compound  space group  case  method  remark  result
decomposition of adsorbed Ir(PF₃)₄ to adsorbed Ir(PF₃)₃ and adsorbed PF₃ on Al/Ir-terminated IrAl(110)  -  -  harmonic transition-state theory on optB88-vdW//rev-vdW-DF2  the same calculation in rev-vdW-DF2 missed its lab check on barriers; the saddle is mainly another motion than the bond's breaking  log₁₀ of the forward rate constant kf (s⁻¹) at 200 °C 11.2; log₁₀ of the forward rate constant kf (s⁻¹) at 300 °C 11.4; log₁₀ of the forward rate constant kf (s⁻¹) at 400 °C 11.5; log10 of the backward rate constant in site⁻¹ s⁻¹ at 300 °C and unit coverages -8.8
monoclinic HfO₂  No. 14  hafnium self-interstitial, charge -1, spin 1/2, about C1 symmetry, nucleus: O with 4 Hf at 2.10 to 2.26 Å, 3.26 Å from the atom with the most spin  r²SCAN on HSE06 geometries  -  ¹⁷O quadrupolar coupling constant CQ -1.01 MHz; ∫(ρ↑ − ρ↓) dV over the atom's Voronoi cell 0.062 electrons
α-cristobalite SiO2(101) with 4.9 single silanols per nm²  -  etch step (*O)3SiF + H2S(g) → (*O)2SiF(SH) + *OH (H2S breaking the Si-O back bond), 1.63 nm² cell  HSE06-D3(BJ)//r²SCAN+rVV10 with a CCSD(T) cluster correction  not checked against measurements  reactant adsorption energy (negative if bound) -0.49 eV; product energy relative to the separated reactants 1.28 eV
low-density a-InGaZnO₄ model with ρ = 4.75 g·cm⁻³  -  Ga atom (bonded to 4 O; 3.21 Å from the defect) at an O vacancy holding one H (charge +1; as H on metal; the missing O was bonded to 2 In and 1 Ga; nearest metals Ga at 1.7 Å, In at 2.0 Å, In at 2.4 Å, Ga at 3.3 Å and Zn at 3.8 Å)  HSE06 on r²SCAN geometries  such values missed their lab check; a learned potential made the glass  C_Q(⁷¹Ga) 12.5 MHz
protonolysis reaction MoOCl₃(g) + CH₃OH(g) → MoO(CH₃O)Cl₂(g) + HCl(g)  -  -  collision-limit rate theory on ωB97M-V//ωB97X-D3(BJ)  this method missed its lab check on rates; no saddle was found, and the real rate may be far lower  upper bound on log10(reaction probability per collision) at 100 °C (high-pressure limit) -0.6; upper bound on log10(reaction probability per collision) at 200 °C (high-pressure limit) -0.8; upper bound on log10(reaction probability per collision) at 300 °C (high-pressure limit) -0.9; upper bound on log10(reaction probability per collision) at 400 °C (high-pressure limit) -0.9
regular Si–O bond near the a-SiO₂/a-InGaZnO₄ interface (model 2)  -  0.8 Å into the amorphous SiO2 from interface 2, total charge 0, reaction: Si-O + H2O → Si-OH + H-O  r²SCAN+rVV10  one path at one site in one model; an end point may not be fully relaxed; more than one step, with one saddle converged; the path dips below its end; not checked against measurements  activation energy for the reverse reaction, Ea,r 0.17 eV
bare Cu(111)  -  surface Cu atom (bonded to 9 Cu, and to Al and Br of the adsorbate; 0.1 Å below the adsorbate-free surface's top heavy atom) beside intact adsorbed AlBr3, coverage 1.14 per nm²  r²SCAN+rVV10  -  minimum Cu–Cu bond length 2.45 angstrom; longest Cu–Cu bond 2.58 angstrom; bond length between surface Cu and adsorbate Al 2.45 angstrom; bond length between surface Cu and adsorbate Br 2.72 angstrom
clean W(110) surface  -  reaction HfCl4 → HfCl3* + Cl* at a full inhibitor layer of methanethiol (bound by MeSH → CH3S* + ½ H2; 8.1 per nm²), surface cell area 1.48 nm², p = 10 Pa  transition-state theory on rev-vdW-DF2//r²SCAN+rVV10  not checked against measurements; a product has no bond to the surface, and might desorb; other bonds change too; the inhibitors move aside, over an unknown barrier; with estimated vibrations  log10 of the back-reaction rate constant in s⁻¹ at 250 °C 11.7
4H-CSi  -  tantalum interstitial defect, 4H, q = +1  r²SCAN  such values missed their lab check  C 1s initial-state CLS (binding-energy scale, perfect-crystal reference) of one atom at a distance of 2.1 Å from the defect centre 0.54 eV; initial-state C 1s BE shift vs. the perfect crystal (avg. of 2 atoms, 2.2 Å from defect center) 0.98 eV; initial-state C 1s BE shift vs. the perfect crystal (avg. of 2 atoms, 2.4 Å from defect center) 1.10 eV; C 1s initial-state CLS (binding-energy scale, perfect-crystal reference) of one atom at a distance of 2.5 Å from the defect centre 1.08 eV; C 1s initial-state CLS (binding-energy scale, perfect-crystal reference) of one atom at a distance of 3.6 Å from the defect centre 0.42 eV; C 1s initial-state CLS (binding-energy scale, perfect-crystal reference) of one atom at a distance of 3.9 Å from the defect centre 0.58 eV
wurtzite GaN with Zn on 12.5% of the cation sites and Si on 12.5% of the cation sites  -  stress-free, one quasi-random Ga36Zn6Si6N48 cell  r²SCAN+rVV10  not checked against measurements  clamped static relative permittivity perpendicular to the c axis 9.93; c-axis static dielectric constant, strain-clamped 10.97
amorphous ternary oxide containing indium and zinc in a mole ratio of 1 to 1  -  In atom (bonded to 6 O; 3.81 Å from the defect) at an O vacancy holding one H (charge -1; as H on metal; the missing O was bonded to 3 In and 1 Zn; nearest metals In at 1.7 Å, In at 2.3 Å, In at 2.5 Å, In at 2.5 Å and Zn at 3.5 Å)  HSE06 on r²SCAN geometries  such values missed their lab check, which had only other elements; a learned potential made the glass; it may ionize in a larger cell; metals trap two of the electrons, and in HSE06 such forms are almost never as stable as charge +1  ¹¹⁵In NMR quadrupolar coupling parameter C_Q 240 MHz
third transition state in the aqueous cleavage of the Si-Si bond of SiH2(SiH3)-SiH3 (a cluster model of silicon) by HF2⁻  -  3 further explicit waters, etchant at 1 mol/L, associative path; at this point: Si-F forms and H transfer  B3LYP-D4/C-PCM  -  Si–Si distance to the leaving group 4.274 angstrom; absolute value of the imaginary frequency 120 cm⁻¹; Si···F distance for the bond being formed 2.406 angstrom; ∠(forming bond, bond to LG) 92 deg
gas-phase dissociative electron attachment e⁻ + MoO2Cl2(SMe2) → MoO2Cl(SMe2) + Cl⁻  -  -  r²SCAN-D4//ωB97X-D3(BJ)  not checked against measurements  Eth (thermochemical, 0 K) -0.01 eV
a-TiO₂ slab with 4.1 surface OH per nm²  -  tetrakis(dimethylamido)hafnium adsorbed on a full inhibitor layer of acetylacetone (enol) (bound by Hacac + OH* → C5H7O2* + H2O; 2.0 per nm²), less one molecule per cell,, cell footprint 1.46 nm²  transition-state theory on HSE06-D3(BJ)//r²SCAN+rVV10  not checked against measurements; one patch of a glass that a learned potential made; with estimated vibrations  Arrhenius desorption activation energy of the intact molecule at 250 °C 1.80 eV; base-10 logarithm of the rate constant for desorption of the intact molecule in s⁻¹ at 150 °C 2.5; base-10 logarithm of the rate constant for desorption of the intact molecule in s⁻¹ at 250 °C 6.6; base-10 logarithm of the rate constant for desorption of the intact molecule in s⁻¹ at 350 °C 9.4
hydroxylated α-Al2O3(0001), with 15.3 bridging OH per nm²  -  Cl atom (in Cl4Ta; bonded to Ta; accepting an H bond from O; one of 4 alike) of the adsorbed product of the step O-H* + TaCl5 → O-TaCl4* + HCl, coverage 0.73 per nm²  r²SCAN ΔSCF on r²SCAN+rVV10 geometries  its lab check passed, but had no case like this; the product may have lower forms  Cl 2p3/2 binding energy (referenced to the vacuum level of the adsorbate-free surface, calibrated to one measured line) 202.44 eV
4L-WSe₂ (AbA BcB CaC AcA)  -  sites labeled bottom to top, uppercase for anions and lowercase for cations  LDA  not checked against measurements  cell parameter a (kept at the isolated-layer value) 3.252 angstrom; electrostatic potential difference (vacuum above minus vacuum below) -131.7 mV; perpendicular 2D polarization P⊥ (positive from bottom to top) -1.166 pC/m
thermal ALD of IrSi on Si-terminated IrSi(011) (axes b < a < c) from IrF6, then SiH3Cl  -  doses: 10 Pa for 2 s then 100 Pa for 10 s, with 5 s purges  a mean-field microkinetic model on RPBE//rev-vdW-DF2 (worse than guessing on published processes)  this model missed its lab check; some by-products' volatility is assumed; saturation is unsure, as dense layers rebuild the surface; no growth of IrSi; that may be false, as this functional puts deposition too far uphill  net number of Ir atoms deposited per unit area per cycle at 100 °C 0.00 atoms/nm²; net number of Si atoms deposited per unit area per cycle at 100 °C 0.00 atoms/nm²; net number of Ir atoms deposited per unit area per cycle at 200 °C 0.00 atoms/nm²; net number of Si atoms deposited per unit area per cycle at 200 °C 0.00 atoms/nm²; net number of Ir atoms deposited per unit area per cycle at 300 °C 0.00 atoms/nm²; net number of Si atoms deposited per unit area per cycle at 300 °C 0.00 atoms/nm²
Cu₂O(100) surface bearing 5.6 bridging OH groups per nm², representing the native oxide of copper  -  reaction TiCl4 → TiCl3* + Cl* (with one of the surface's OH pulled off it and onto the Ti, so that the unit has no bond to the surface), surface cell area 1.43 nm², p = 10 Pa  transition-state theory on optB88-vdW//r²SCAN+rVV10  r2SCAN+rVV10 missed its lab check on sticking probabilities; includes a rearrangement of the surface  log10 of the first-order rate constant for reaction of the adsorbed species, in s⁻¹, at 250 °C 12.1
zinc blende AsGa  No. 216  gallium-site molybdenum, +1 charge state with 2 unpaired e⁻  PBEsol  from a small supercell, whose images affect the defect strongly  onsite force constant Φii of the molybdenum atom along any direction 15.2 eV/Å²
5-layer stack of BN in Ab Bc Ca Bc Ca stacking  -  sites labeled bottom to top, uppercase for anions and lowercase for cations  optB86b-vdW  not checked against measurements  computed bandgap energy 4.14 eV
C-doped InAs (F-43m, 5.6×10²⁰ cm⁻³, 3.12% of As sites substituted)  -  neutral dopant repeated periodically, cell clamped at the dopant-free r2SCAN+rVV10 lattice, SO coupling ignored  r²SCAN  not checked against measurements  E_VBM − EF (pristine host, rigid bands, equal hole concentration) 0.182 eV; DOS(EF) of the pristine host under equivalent rigid-band hole doping 4.7e+21 per eV per cm³
(110)-oriented silicon with hydrogen surface termination outside the reaction site  -  band of the Si-H stretch of SiH bonded to three Si (one mode per cell) at the reacting site after the step Si2H6(g) → Si2H5* + H* (at two bonded surface atoms (bare Si and bare Si)), cell covering 1.3 square nanometres  PBEsol  not checked against measurements; the product may have lower forms; rough, from few k-points  total in-plane IR intensity per cell (both components added) 46 km/mol
the gas-phase ion-pair formation e⁻ + WCl3Br → WCl2Br⁺ + Cl⁻ + e⁻  -  -  CCSD(T)//ωB97X-D3(BJ)  not checked against measurements; a ground state's spin is unsure  Eth (thermochemical, 0 K) 8.38 eV
decomposition of adsorbed SiClN(CH₃)₂ to adsorbed N(CH₃)₂ and adsorbed SiCl on Ni/Si-terminated NiSi(111)  -  -  harmonic transition-state theory on RPBE//rev-vdW-DF2  the surface itself rearranges; the saddle has no imaginary mode on a rigid slab; the barrier may be too low, as DFT didn't follow the whole path  log₁₀ of the forward rate constant kf (s⁻¹) at 200 °C 10.2; log₁₀ of the forward rate constant kf (s⁻¹) at 300 °C 10.7; log₁₀ of the forward rate constant kf (s⁻¹) at 400 °C 11.0